{"compound": "Zr₂ScB₆", "space_group": "R3̄m", "method": "PBE", "remark": "doubtful: it includes the strain energy of another functional's geometry", "mixing enthalpy with respect to P6/mmm ZrB₂ and P6/mmm ScB₂ [meV/atom]": -9.638}